First-principles data

SeTeW (P63mc) (biaxially strained by -0.75% in the (0001) plane) was studied in optB88-vdW, where its strain-induced change in total energy equals 1.529 meV/atom and its mean biaxial stress (tension positive) equals -1.369 GPa.
Within PBEsol, ordered Cs0.5Rb0.5Cl0.5I0.5 (P4mm) (-3.6% biaxial (001) strain at constant perpendicular cell length) is found to have a strain-induced change in total energy of 15.11 meV/atom and a mean biaxial stress (tension positive) of -1.546 GPa.